Calculated properties

HSE06 hybrid DFT gives the (1 0 0) facet of Ir2GdSi2 in I4/mmm (6.1 Å slab) (remark: not the ground state) a magnetic moment of 1.46 Bohr magnetons per atom.
r2SCAN meta-GGA predicts that SnRbSe2S in P-1 has an enthalpy of formation of -0.81 eV atom⁻¹.
optB88-vdW gives the (1 1 0) facet of CuLa3 in P4/mmm (5.1 Å slab) a vacuum work function of 2.96 eV.
r2SCAN meta-GGA predicts that a neutral Sr monovacancy in InSr2 in I4/mmm (27-atom simulation cell, In-rich chemical potentials) has a formation energy E_f of 1.12 eV.
DFT (PBEsol) gives Zn2MgHgTe4 in Pm a compression modulus of 44 GPa.
DSH gives C at the N position (site 2 of 5) in Al5GaN5P in Cm (substituted fraction x = 1/15) (remark: doubtful) a theoretical largest spacing between adjacent energy levels near the Fermi level of 0.986 eV, a total magnetization of the cell of 0.000 Bohr magnetons and a largest local magnetic moment (spin contribution) of 0.000 Bohr magnetons.
DFT (PBEsol) gives the (010) surface of Y2CrMoCSi2 in Cm (5.6 Å film) a specific surface energy of 2.29 J m⁻².
r2SCAN meta-GGA predicts that the neutral O interstitial in Al3CuRu2 in P4/mmm (simulation box of 24 atoms) (remark: doubtful) has a density of states N(E) averaged over approximately E_F ± 0.4 eV of 0.295 states/eV per atom.
optB88-vdW gives a two-dimensional structure of MoWTa2O11 in R3m (number of layers: 1) (remark: doubtful) a direction-averaged hole mass m_h (harmonic mean) of 2.139 m_e.
r2SCAN+D3(BJ)-ATM predicts that Ge substituting for In (site 1 of 2) in CsInBr3 in R-3 (1 in 6) has a substitution energy E_sub of 1.45 eV.
BLYP predicts that the (10-10) facet of Al3Ni2IrY3 in P-62m (18.1 Å slab) has a density of states N(E) averaged over approximately E_F ± 0.2 eV of 0.843 states/eV per atom.
HSE06 hybrid DFT predicts that Ba at the Sr position in Sn4In2PdSr2 in I4/mmm (substituted fraction x = 1/8) has a density of states N(E) averaged over approximately E_F ± 0.4 eV of 0.429 states/eV per atom.
DFT (PBEsol) gives MoHfSi in P-62m an enthalpy of formation of -0.68 eV atom⁻¹.
DFT-LDA gives MoZrSeTe3 in P3m1 a density of states N(E) averaged over approximately E_F ± 0.4 eV of 0.404 states/eV per atom.
PET-OMat-S (machine-learned potential) gives MnRh6Cd5 in Cmmm a Debye temperature derived from elastic moduli of 280.0 K.
LAK predicts that Pd9ZrSb2 in P4/mmm has a density of states N(E) averaged over approximately E_F ± 0.4 eV of 0.436 states/eV per atom.
DFT (PBEsol) predicts that the (1 1 0) facet of SnCsSb in C2/m (8.4 Å slab) has a specific surface energy of 0.30 J m⁻².
r2SCAN+rVV10 gives Ag substituting for Pd (11-fold site) in hexagonal Pd2Ge in P-62m (8.33% Ag) a density of states N(E) averaged over approximately E_F ± 0.4 eV of 0.186 states/eV per atom.
r2SCAN meta-GGA gives Mg2HfTiP3N in C2/m a theoretical bandgap energy of 0.00 eV.
r2SCAN meta-GGA gives the (1 0 0) facet of In3ZnBa in I4mm (4.7 Å slab) a density of states N(E) averaged over approximately E_F ± 0.2 eV of 0.528 states/eV per atom.
DFT (PBEsol) predicts that Cr substituting for Sb in SnSb2Te4 in R-3m (1 in 8) has a total magnetization of the cell of 3 Bohr magnetons and a largest local magnetic moment (spin contribution) of 3.603 Bohr magnetons.
DFT (PBEsol) gives Br at the S position in Zn5SSe3Te in R3m (substituted fraction x = 1/4) a substitution energy E_sub of 1.37 eV.
r2SCAN meta-GGA gives a neutral Lu monovacancy (site 1 of 2) in AlScLu2O6 in R3 (simulation box of 40 atoms) a total magnetization of the cell of 3 Bohr magnetons and a largest local magnetic moment (spin contribution) of 0.344 Bohr magnetons.
r2SCAN+D3(BJ) gives MoReS4 in Pm an a-axis lattice constant of 6.395 Å, a cell length b of 3.100 Å, a c-axis length of 11.26 Å, a crystallographic density D_x of 6.347 g/cc, a mean nearest-neighbour distance of 2.369 Å and a lattice angle β of the conventional cell of 105.8 degrees.